Simulation summary

- orthorhombic BeSiP2 (space group Pna21, No. 33): DFT-r2SCAN shear modulus 76 GPa, Young's modulus 182 GPa
- tetragonal Na4Pd2O (space group P4/nmm, No. 129), (113)-oriented surface: DFT-r2SCAN (remark: perhaps lowered by a distortion) surface energy 0.49 J/m2
- trigonal Ge2Te3 (space group P-31m, No. 162), temperature: 600, bands: hse06, carriers: electrons, doping: 19: AMSET without the carriers' screening of phonons (r2SCAN's bands fitted to HSE06's, with spin-orbit coupling) mobility of electrons at 600 K by AMSET 442 cm²/(V s), mobility of electrons at 600 K by AMSET along the second-best axis 458 cm²/(V s), share of polar phonons in the pure crystal's scattering of electrons at 600 K 81 %, rate at which polar phonons scatter electrons in the pure crystal at 600 K 13.9 per ps, mobility with 10¹⁹ electrons per cm³ at 600 K by AMSET 229 cm²/(V s), conductivity with 10¹⁹ electrons per cm³ at 600 K by AMSET 367 S/cm
- cubic TiGa3 (space group Pm-3m, No. 221): DFT-r2SCAN root-mean-square Fermi velocity 7.37 10⁵ m/s, plasma frequency along a 6.80 eV, plasma frequency along b 6.80 eV, plasma frequency along c 6.80 eV
- hexagonal LaS (lanthanum monosulfide) (space group P63/mmc, No. 194): DFT-r2SCAN density 5.41 g/cm³, energy above competing phases 193 meV/atom, cohesive energy 5.69 eV/atom, states at Fermi level 0.56 per eV per atom; vs observed: LaS (Fm-3m): density = 5.75 g/cm³ (293 K), cohesive energy = 281 kcal/mol (298 K)
- Cu4Se3S (space group P3m1): r2SCAN+rVV10 formation energy -0.12 eV/atom
- tetragonal Bi2O2Te (bismuth oxytelluride) (space group I4/mmm, No. 139): Meep, on r2SCAN with the gap of HSE06 wire-grid extinction ratio at 248 nm 30.6 dB, wire-grid transmittance at 248 nm 50 %
- tetragonal ordered Zr0.5Ti0.5Ru2Sn (space group P4/mmm, No. 123), temperature: 300: Boltzmann equation in r2SCAN (remark: without scattering by electrons) mean lattice thermal conductivity in r2SCAN at 300 K 17.7 W/(m K), lattice thermal conductivity in its worst direction at 300 K by the Boltzmann equation in r2SCAN 17.23 W/(m K), ratio of the best direction's lattice thermal conductivity to the worst's at 300 K by the Boltzmann equation in r2SCAN 1.04
- Ti3Mo5Rh2 (space group P4/mmm), spin-orbit: if heavy: DFT-r2SCAN resistivity at 300 K of a square wire 8 nm wide in r2SCAN, with any correction for spin-orbit coupling 43.8 μΩ cm
- tetragonal RhO2 (rhodium dioxide) (space group I4/m, No. 87): DFT-PBEsol (remark: the magnetic order is undecided) net magnetic moment 0.00 μB/atom
- monoclinic K2CdZn2GeTe6 (space group C2/c, No. 15), temperature: 300: DFT-r2SCAN lattice thermal conductivity in its best direction at 300 K by the Boltzmann equation in r2SCAN 0.33 W/(m K), mean lattice thermal conductivity with one isotope of each element at 300 K by the Boltzmann equation in r2SCAN 0.28 W/(m K), share of the heat-carrying phonons' scattering that is by four-phonon collisions at 300 K by the Boltzmann equation in r2SCAN 21.5 %, free path beyond which half of the heat is carried at 300 K by the Boltzmann equation in r2SCAN 4.9 nm, lattice thermal conductivity along a at 300 K by the Boltzmann equation in r2SCAN 0.33 W/(m K), lattice thermal conductivity along b at 300 K by the Boltzmann equation in r2SCAN 0.32 W/(m K)
- orthorhombic LaY3Rh3PtSbTe3 (space group Amm2, No. 38), (120)-oriented surface: DFT-r2SCAN (remark: may be polar) surface energy 1.00 J/m2
- hexagonal Nb2CN (space group P63/mmc, No. 194), spin-orbit: if heavy: anisotropic Eliashberg theory in r2SCAN superconducting temperature by anisotropic Eliashberg theory in r2SCAN, with any correction for spin-orbit coupling 6.8 K
- monoclinic Y5ScN6 (space group C2/m, No. 12): DFT-HSE06 lattice thermal conductivity along a at 300 K by the Boltzmann equation in HSE06 8.32 W/(m K), lattice thermal conductivity along b at 300 K by the Boltzmann equation in HSE06 8.12 W/(m K), lattice thermal conductivity along c at 300 K by the Boltzmann equation in HSE06 8.10 W/(m K), free path beyond which half of the heat is carried at 300 K by the Boltzmann equation in HSE06 38.5 nm, mean lattice thermal conductivity with one isotope of each element at 300 K by the Boltzmann equation in HSE06 8.16 W/(m K), share of the heat-carrying phonons' scattering that is by four-phonon collisions at 300 K by the Boltzmann equation in HSE06 15.2 %
- orthorhombic Ba3Be4Si4B4O21 (space group Pmn21, No. 31): DFT-r2SCAN (remark: without LO-TO splitting) highest zone-center phonon frequency 1408 cm-1
- hexagonal Zr4B4BiS (space group P-6m2, No. 187), spin-orbit: if heavy: the bands' velocities (r2SCAN, with PBEsol's spin-orbit correction) plasma energy in r2SCAN, with any correction for spin-orbit coupling 4.25 eV